| Formula | Case | Method | Remark | Result |
|---|---|---|---|---|
| tBuOH adsorbed on bare α-Al2O3(0001) | undissociated, 0.73 molecules/nm² | r2SCAN+rVV10 | - | net charge of the adsorbed species by Bader partitioning 0.01 e; VL shift upon adsorption -0.75 eV |
| H2 adsorbed on Ru(10-15) with a precoverage of 5.9 C2H5 nm⁻² | slab area 1.35 × 10⁻¹⁴ cm² per cell | rev-vdW-DF2 | the layer rearranges into a lower form than its reference; it may split as it lands; the search may have missed a lower arrangement of the layer | net charge of the adsorbed species by Bader analysis -0.06 e; ΔΦ_ads -0.04 eV; upper end of the adsorbate's harmonic vibrational spectrum 2286 cm⁻¹ |
| COS adsorbed at the fluorinated (-111) face of monoclinic HfO2, 18.3 F per square nanometre | undissociated, 0.76 molecules/nm² | r2SCAN+rVV10 | the surface is metastable, as it has a lower form; a bond of the surface opens | net charge of the adsorbed species by Bader partitioning 0.05 e; VL shift upon adsorption -0.44 eV |
| CHNCH adsorbed on the Ir (111) facet | - | rev-vdW-DF2 | - | net charge of the adsorbed species by Bader analysis -0.26 e; Δφ on adsorption at 1.03 nm² per adsorbate -0.09 eV; upper end of the adsorbate's harmonic vibrational spectrum 3019 cm⁻¹ |
| MoCl2 adsorbed on the Mo (111) facet | - | rev-vdW-DF2 | some starts fell apart, so it may be short-lived | net charge of the adsorbed species by Bader analysis -0.78 e; Δφ on adsorption at 1.2 nm² per adsorbate 0.42 eV; upper end of the adsorbate's harmonic vibrational spectrum 288 cm⁻¹ |
| AsEt3 adsorbed on α-cristobalite SiO2(101) with 4.9 single silanols per nm² | undissociated, 0.61 molecules/nm² | r2SCAN+rVV10 | - | net charge of the adsorbed species by Bader partitioning 0.09 e; VL shift upon adsorption -0.41 eV |
| C2H4(ads) on TiN(111) with oxygen termination (1 ML, next nitrogen sites) and an H:O ratio of 1:3 in the terminating layer, H being bound to O | undissociated, 1.08 molecules/nm² | r2SCAN+rVV10 | an idealized termination | net charge of the adsorbed species by Bader partitioning 0.03 e; change in work function on adsorption (ΔΦ) -0.09 eV |
| Ta(N(CH3)2)2 adsorbed on N-terminated ε-TaN(10-11) | - | rev-vdW-DF2 | - | net charge of the adsorbed species by Bader analysis 0.66 e; Δφ on adsorption at 1.12 nm² per adsorbate -0.98 eV; upper end of the adsorbate's harmonic vibrational spectrum 3010 cm⁻¹ |
| O3 adsorbed on a (111) rhodium surface already carrying 1.9 ethylcyclopentadienyl ligands per square nanometer | slab area 1.57 × 10⁻¹⁴ cm² per cell | rev-vdW-DF2 | includes a transfer of charge that depends on the cell, and is probably overstated; an adsorbed state may be short-lived; only a state on top of the layer, and a chemisorbed one may have been missed; it may split as it lands | net charge of the adsorbed species by Bader analysis -0.50 e; ΔΦ_ads 1.01 eV; upper end of the adsorbate's harmonic vibrational spectrum 1024 cm⁻¹ |